Computed values

low-density amorphous InGaZnO4 (5.24 g/cm³), O atom (neighbours Ga at 1.84 Å (which has 4 O), Ga at 1.85 Å (4 O), In at 2.16 Å (5 O); 2.94 Å from the defect) at an O vacancy (charge 0; the missing O was bonded to 2 Ga and 1 Zn; nearest metals Zn at 1.4 Å, Ga at 1.7 Å, Ga at 2.8 Å, Ga at 3.6 Å and In at 3.7 Å), 1 eV broadening, energy scale calibrated to ZnO's measured peak by r2SCAN with half a core hole (remark: such values missed their lab check; a learned potential made the glass) -> O K-edge absorption onset at a cross section of 0.25 Mb 532.53 eV, absorption-weighted mean photon energy ⟨E⟩ at the O K edge from 528 to 548 eV 539.00 eV, O K-edge NEXAFS peak position (1st of 2) 535.1 eV, position of the 2nd of 2 oxygen K-edge absorption peaks 538.0 eV